DFT results

Formula	Symmetry	Case	Theory	Surface formation energy [J m-2]
Pd3Sn4(010)	C2/m	Pd3Sn4-terminated, with Pd3Sn4 beneath	DFT (r2SCAN)	0.97